1. hydroxylated wurtzite ZnO(0001) (5.6 bridging OH/nm²), Cl atom (bonded to Si; one of 2 alike) of intact adsorbed SiHCl3, adsorption density 0.92 nm⁻²: r²SCAN ΔSCF on r²SCAN+rVV10 geometries (remark: its lab check passed, but had no case like this; the slab has an unscreened polarization field; the slab's own field lowers the top's lines by roughly 0.2 eV against the substrate's; at best metastable, as a reacted form is lower; a bond of the surface opens) Cl 2p3/2 binding energy (referenced to the vacuum level of the adsorbate-free surface, calibrated to one measured line) 202.60 eV
2. bare GaAs(110) surface, Cl atom (bonded to Ti; one of 2 alike) of intact adsorbed TiCl4, adsorption density 0.74 nm⁻²: HSE06 ΔSCF on r²SCAN+rVV10 geometries (remark: its lab check passed, but had no case like this) Cl 2p3/2 binding energy (referenced to the vacuum level of the adsorbate-free surface, calibrated to one measured line) 203.31 eV
3. clean (0001) surface of β-Si3N4, Cl atom (in Cl4Si2; bonded to Si, and to Si of the surface; Cl-Si 2.41 Å, Cl-surface Si 2.15 Å; one of 2 alike) of reacted Si2Cl6 (split into Cl4Si2 (on N and Si) and 2 × Cl (on Si)), adsorption density 0.67 nm⁻²: r²SCAN ΔSCF on r²SCAN+rVV10 geometries (remark: its lab check passed, but had no case like this; the surface is metastable, as it has a lower form; other products may be lower) Cl 2p3/2 binding energy (referenced to the vacuum level of the adsorbate-free surface, calibrated to one measured line) 205.57 eV
4. α-cristobalite SiO2(101) with 4.9 Si-H per nm², Cl atom (bonded to Al; one of 3 alike) of intact adsorbed AlCl3, coverage 0.61 per nm²: PBEsol ΔSCF on r²SCAN+rVV10 geometries (remark: its lab check passed, but had no case like this) Cl 2p3/2 binding energy (referenced to the vacuum level of the adsorbate-free surface, calibrated to one measured line) 204.40 eV
5. bare C54-phase TiSi2(001), Cl atom (in Cl2MoO; bonded to Mo, and to Ti of the surface; Cl-Mo 2.44 Å, Cl-surface Ti 2.58 Å) of reacted MoOCl4 (split into Cl2Mo (on Si and Ti), O (on Si and Ti) and 2 × Cl (on Ti)), adsorption density 0.64 nm⁻²: r²SCAN ΔSCF on r²SCAN+rVV10 geometries (remark: its lab check passed, but had no case like this; the thin slab distorts; the surface is metastable, as it has a lower form; other products may be lower) Cl 2p3/2 core-level binding energy (CLBE, Fermi-level reference, aligned to one measured peak) 198.30 eV
6. hydroxylated (0001) slab of hexagonal La2O3 (OH coverage: 10.0 nm⁻²), Cl atom (in Cl3Zr; bonded to Zr) of the adsorbed product of the step O-H* + ZrCl4 → O-ZrCl3* + HCl, adsorption density 0.83 nm⁻²: r²SCAN ΔSCF on r²SCAN+rVV10 geometries (remark: its lab check passed, but had no case like this; one of several forms of this termination; the surface is metastable, as it has a lower form; the product may have lower forms; a little less sure, as it converged slowly) Cl 2p3/2 binding energy (referenced to the vacuum level of the adsorbate-free surface, calibrated to one measured line) 201.91 eV
7. bare, unpassivated (-111) surface of the monoclinic polymorph of HfO2, Cl atom (bonded to Al, and to Hf of the surface; one of 2 alike) of intact adsorbed AlCl3, adsorption density 0.76 nm⁻²: PBEsol ΔSCF on r²SCAN+rVV10 geometries (remark: its lab check passed, but had no case like this) Cl 2p3/2 binding energy (referenced to the vacuum level of the adsorbate-free surface, calibrated to one measured line) 204.55 eV
8. bare Ge(100) in the p(2×2) buckled-dimer reconstruction, Cl atom (bonded to Ge of the surface; one of 2 alike) of the adsorbed product of the step MoO2Cl* → MoO2* + Cl* (earlier: MoO2Cl2 dissociates at its bond to Cl), adsorption density 0.78 nm⁻²: HSE06 ΔSCF on r²SCAN+rVV10 geometries (remark: its lab check passed, but had no case like this; the product may have lower forms) Cl 2p3/2 binding energy (referenced to the vacuum level of the adsorbate-free surface, calibrated to one measured line) 203.03 eV
9. bare, unpassivated (-111) surface of the monoclinic polymorph of ZrO2, Cl atom (bonded to 3 Zr of the surface) of the adsorbed product of the step SiCl3* → SiCl2* + Cl* (earlier: Si2Cl6 dissociates at its bond to SiCl3; SiCl3 = trichlorosilyl), adsorption density 0.75 nm⁻²: r²SCAN ΔSCF on r²SCAN+rVV10 geometries (remark: its lab check passed, but had no case like this; the product may have lower forms) Cl 2p3/2 binding energy (referenced to the vacuum level of the adsorbate-free surface, calibrated to one measured line) 204.23 eV
10. Al2O3 film on the As-terminated GaAs(001) substrate, added Cl atom (bonded to 1 Al at 2.32 Å; 0.2 Å into the GaAs from the interface) at an As dangling bond (backed by two Ga) with added Cl (charge 0; 0.5 Å into the GaAs from the interface) in a stack: HSE06 ΔSCF (remark: atoms' shifts narrowly missed their lab check; one small model of the interface; the passivant doesn't stay bonded at the defect; the defect has rebonded away from its first site) chlorine 2p3/2 core-electron binding energy (ref. GaAs VBM, single-line experimental calibration) 197.89 eV
11. bare Cu(111), Cl atom (in BCl2; bonded to B, and to Cu of the surface) of the adsorbed product of the step BCl3 → BCl2* + Cl*, coverage 1.14 per nm²: RPBE ΔSCF on r²SCAN+rVV10 geometries (remark: its lab check passed, but had no case like this; the product may have lower forms) Cl 2p3/2 core-level binding energy (CLBE, Fermi-level reference, aligned to one measured peak) 199.11 eV
12. bare Si0.5Ge0.5(100), with buckled dimers (p(2×2)), Cl atom (in Cl5Si2; bonded to Si; Cl-Si 2.10 Å) of reacted Si2Cl6 (split into Cl5Si2 (on Ge) and Cl (on Si)), coverage 0.82 per nm²: PBEsol ΔSCF on r²SCAN+rVV10 geometries (remark: its lab check passed, but had no case like this; one random arrangement of the alloy; other products may be lower) Cl 2p3/2 binding energy (referenced to the vacuum level of the adsorbate-free surface, calibrated to one measured line) 205.07 eV
13. bare NiSi(010), in the setting Pnma, whose b is the shortest axis, Cl atom (bonded to Ge) of intact adsorbed GeCl4, coverage 0.89 per nm²: PBEsol ΔSCF on r²SCAN+rVV10 geometries (remark: its lab check passed, but had no case like this; the thin slab distorts; the surface is metastable, as it has a lower form; partly dissociated, with a bond stretched by over 18%; at best metastable, as a reacted form is lower; a charge-transfer final state, so the main line may lie higher) Cl 2p3/2 core-level binding energy (CLBE, Fermi-level reference, aligned to one measured peak) 198.64 eV
14. AlN(10-10) surface with every topmost Al capped by one NH2 and every topmost N by one H, Cl atom (bonded to Si; accepting 2 H bonds from N; one of 2 alike) of intact adsorbed SiCl4, adsorption density 1.08 nm⁻²: HSE06 ΔSCF on r²SCAN+rVV10 geometries (remark: its lab check passed, but had no case like this) Cl 2p3/2 binding energy (referenced to the vacuum level of the adsorbate-free surface, calibrated to one measured line) 202.41 eV
15. adsorbate-free Rh (111) facet, Cl atom (in Cl3Si; bonded to Si, and to Rh of the surface; one of 2 alike) of the adsorbed product of the step SiCl4 → SiCl3* + Cl*, adsorption density 1.01 nm⁻²: r²SCAN ΔSCF on r²SCAN+rVV10 geometries (remark: its lab check passed, but had no case like this; the product may have lower forms) Cl 2p3/2 core-level binding energy (CLBE, Fermi-level reference, aligned to one measured peak) 199.07 eV
16. α-Al2O3 (0001) (hydroxylated, bridging OH: 15.3 nm⁻²), Cl atom (in CH3AlClO3; bonded to Al; accepting 2 H bonds from O) of the adsorbed product of the step O-AlMeCl* + O3 → O-AlCl(CH2-OOOH)* (earlier: AlMe2Cl monomer binds at O-H and loses Me as CH4), adsorption density 0.73 nm⁻²: r²SCAN ΔSCF on r²SCAN+rVV10 geometries (remark: its lab check passed, but had no case like this; the product may have lower forms) Cl 2p3/2 binding energy (referenced to the vacuum level of the adsorbate-free surface, calibrated to one measured line) 202.28 eV
17. bare TiN(100) surface, Cl atom (in Cl3Si; bonded to Si, and to Ti of the surface; one of 2 alike) of the adsorbed product of the step SiCl3* → SiCl2* + Cl* (earlier: Si2Cl6 dissociates at its bond to SiCl3; SiCl3 = trichlorosilyl), adsorption density 0.86 nm⁻²: RPBE ΔSCF on r²SCAN+rVV10 geometries (remark: its lab check passed, but had no case like this; the program warned about the relaxation's electronic state; the product may have lower forms) Cl 2p3/2 core-level binding energy (CLBE, Fermi-level reference, aligned to one measured peak) 199.69 eV
18. adsorbate-free Co (0001) facet, Cl atom (bonded to W, and to Co of the surface) of intact adsorbed WCl5, adsorption density 1.19 nm⁻²: r²SCAN ΔSCF on r²SCAN+rVV10 geometries (remark: its lab check passed, but had no case like this) Cl 2p3/2 core-level binding energy (CLBE, Fermi-level reference, aligned to one measured peak) 198.77 eV
19. bare TiO2 anatase (101) surface, Cl atom (bonded to Ta, and to Ti of the surface; one of 2 alike) of intact adsorbed TaCl5, adsorption density 0.86 nm⁻²: PBEsol ΔSCF on r²SCAN+rVV10 geometries (remark: its lab check passed, but had no case like this) Cl 2p3/2 binding energy (referenced to the vacuum level of the adsorbate-free surface, calibrated to one measured line) 203.95 eV
20. Si(111), with one Cl on each top Si atom, surface Cl atom (bonded to Si of the adsorbate; 3.0 Å above the adsorbate-free surface's top heavy atom) beside reacted Si2H6 (split into SiH3 (on Si) and ClH3Si (with Cl from the slab, with no bond to the surface)), coverage 0.87 per nm²: HSE06 ΔSCF on r²SCAN+rVV10 geometries (remark: its lab check passed, but had no case like this; other products may be lower) Cl 2p3/2 binding energy (referenced to the vacuum level of the adsorbate-free surface, calibrated to one measured line) 205.21 eV
21. adsorbate-free Al (111) facet, Cl atom (bonded to Ta; Cl-Ta 2.43 Å) of intact adsorbed TaCl5, adsorption density 0.91 nm⁻²: RPBE ΔSCF on r²SCAN+rVV10 geometries (remark: its lab check passed, but had no case like this) Cl 2p3/2 core-level binding energy (CLBE, Fermi-level reference, aligned to one measured peak) 198.22 eV